DFT results

crystal, system, method, remark, adsorption energy before reaction (negative if bound) [eV], reaction energy (from the separated reactants to the separated products) [eV], "reaction energy (from the separated reactants to the separated products, at the best site found) [eV]", "reaction energy (from the separated reactants to the adsorbed products, before desorption) [eV]", desorption energy of the gaseous product [eV]
OH-terminated α-cristobalite SiO2(101) with 4.9 OH nm⁻² as single silanols, "reaction Si-O-H* + Zr(NMe2)4 → Si-O-Zr(NMe2)3* + HNMe2 (next cycle's ligand exchange; following O-H* + SiCl4 → O-SiCl3* + HCl and then O-SiCl3* + H2O → O-SiCl2(OH)* + HCl and then O-SiCl2(OH)* + H2O → O-SiCl(OH)2* + HCl and then O-SiCl(OH)2* + H2O → O-Si(OH)3* + HCl; the grafted Si is bonded to one O of the surface), 1.63 nm² cell", HSE06-D3(BJ)//r2SCAN+rVV10, not checked against measurements, -1.52, -1.44, -1.71, -2.08, 0.64